Computed values

orthorhombic TiVCr [Imma], at the lattice parameters of TiTaCr by r²SCAN => mean distance to the nearest neighbour 2.619 Å, mean distance from the V site to its 16 nearest neighbours 3.001 Å
orthorhombic Co3Pt2PdNi6 [Pmm2] by EAM (force field) => shear modulus (Hill average) 62.91 GPa, Young's modulus (Hill average) 170.1 GPa, Poisson's ratio (Hill average) 0.352, longitudinal speed of sound in a polycrystal 4.772 km/s, transverse speed of sound in a polycrystal 2.282 km/s, elastic Debye temperature 336.1 K
NaAg2AlF6 [Fm-3m], at 3 GPa by HSE06+BSE => binding energy of the lowest direct exciton 2.033 eV, refractive index at 589 nm with excitons 1.587
orthorhombic MnAu5 [Amm2] by HSE (remark: not the ground state) => density of states within about 0.2 eV of the Fermi level 0.269 states/eV per atom, spin polarisation near the Fermi level -6.34 %, largest spin moment on one atom 4.519 μB